With PBEsol+D3(BJ), we obtain for Cd2MgHgS2Te2 in Cm (remark: doubtful: it includes the strain energy of another functional's geometry) an enthalpy of mixing ΔH<sub>mix</sub> from the P3m1 end members CdHgSTe and CdMgSTe of -7.502 meV per atom.